When SiGe5 (I-4m2) (at 4.5 GPa) is calculated with DFT-PBEsol, the softest optical mode frequency at q = 0 (negative if unstable) is 64.81 cm-1.

We ran MACE-MPA-0+D3(BJ) (machine-learned potential) on Bi$_4$OSe$_4$Te (Cm, No. 8) and found that its softest optical mode frequency at q = 0 (negative if unstable) is 27.40 cm-1.

When RhCo$_3$Si$_4$ (R3, No. 146) is calculated with MACE-MPA-0 (machine-learned potential), the softest optical mode frequency at q = 0 (negative if unstable) is 137.7 cm-1.

When CdAl$_2$SiO$_6$ (P-6m2, No. 187) is calculated with SevenNet-l3i5 (machine-learned potential) (remark: doubtful: it relaxed to a cell whose proportions differ from the given one's by over 8%), the softest optical mode frequency at q = 0 (negative if unstable) is -295.1 cm-1.

We ran DFT-PBE on hcp copper (+2.4% equibiaxial strain in (11-20)) and found that its softest optical mode frequency at q = 0 (negative if unstable) is 101.3 cm-1.

When Mg6CuO7 (R-3m) is calculated with MACE-MPA-0 (machine-learned potential), the softest optical mode frequency at q = 0 (negative if unstable) is -70.80 cm-1.

We ran SevenNet-l3i5 (machine-learned potential) on Pb$_2$ZrHfO$_6$ (P4mm, No. 99) and found that its softest optical mode frequency at q = 0 (negative if unstable) is -48.01 cm-1.

We ran PET-OMat-S (machine-learned potential) on WSeO$_6$ (P6/mmm, No. 191) and found that its softest optical mode frequency at q = 0 (negative if unstable) is -167.3 cm-1.

When ordered Ge$_{0.9}$Si$_{0.1}$ (I-4m2, No. 119) is calculated with DFT-PBE, the softest optical mode frequency at q = 0 (negative if unstable) is 60.33 cm-1.

We ran PET-OMAD-S+D3(BJ) (machine-learned potential) on Ti$_3$Si$_3$N$_8$ (P-6, No. 174) and found that its softest optical mode frequency at q = 0 (negative if unstable) is 111.6 cm-1.

When Sr$_3$HfSn$_2$O$_9$ (P4/mmm, No. 123) is calculated with MACE-MPA-0 (machine-learned potential), the softest optical mode frequency at q = 0 (negative if unstable) is 39.83 cm-1.

We ran PET-OMat-S (machine-learned potential) on CaMn$_2$SbBi (P3m1, No. 156) and found that its softest optical mode frequency at q = 0 (negative if unstable) is 42.44 cm-1.

We ran DFT-PBE on HfSnSi$_2$O$_8$ (I-4m2, No. 119) and found that its softest optical mode frequency at q = 0 (negative if unstable) is 142.0 cm-1, its mean high-frequency relative permittivity is 3.982, its isotropically averaged refractive index n(λ → ∞) is 1.995 and its extraordinary minus ordinary refractive index is 0.036.

We ran DFT-PBE on half-Heusler TiPtGe (F-43m) (-1% biaxial strain in the (111) plane) and found that its softest optical mode frequency at q = 0 (negative if unstable) is 193.4 cm-1.

We ran DFT-PBEsol on Th2Zn (I4/mcm) and found that its softest optical mode frequency at q = 0 (negative if unstable) is 46.63 cm-1.

We ran Stillinger-Weber (force field) on Cd$_4$SSe$_2$Te (Pm, No. 6) and found that its softest optical mode frequency at q = 0 (negative if unstable) is 67.50 cm-1.

We ran PET-MAD-S 1.6 (machine-learned potential) on InGaAlAs$_3$ (Cm, No. 8) and found that its softest optical mode frequency at q = 0 (negative if unstable) is 66.27 cm-1.

When CaZnO2 (P-4m2) (+0.75% biaxial strain in the (001) plane) is calculated with DFT-PBEsol, the softest optical mode frequency at q = 0 (negative if unstable) is 179.5 cm-1.

We ran PET-OMat-S (machine-learned potential) on SrAl$_2$ZrO$_6$ (R32, No. 155) and found that its softest optical mode frequency at q = 0 (negative if unstable) is -228.2 cm-1.

We ran MACE-MPA-0 (machine-learned potential) on Mg$_2$HgIn$_2$Sn (Pm, No. 6) and found that its softest optical mode frequency at q = 0 (negative if unstable) is 19.39 cm-1.

When 1T-stannic selenide (P-3m1, No. 164) (+2.25% uniaxial strain parallel to [11-20]) is calculated with revPBE+D3(BJ), the softest optical mode frequency at q = 0 (negative if unstable) is 136.2 cm-1.

When BN (boron nitride) (P-6m2, No. 187) (-0.8% equibiaxial strain in (0001)) is calculated with DFT (LDA), the softest optical mode frequency at q = 0 (negative if unstable) is 43.38 cm-1.

We ran DFT-PBE on MgCdZn$_2$O$_4$ (Amm2, No. 38) ([010] axis strained by +1.5%, remaining dimensions unchanged) and found that its softest optical mode frequency at q = 0 (negative if unstable) is 57.54 cm-1.

We ran DFT-PBEsol on KBaSnNbO6 (F-43m) and found that its softest optical mode frequency at q = 0 (negative if unstable) is 118.4 cm-1, its mean high-frequency relative permittivity is 4.865, its isotropically averaged refractive index n(λ → ∞) is 2.206 and its extraordinary minus ordinary refractive index is 0.000.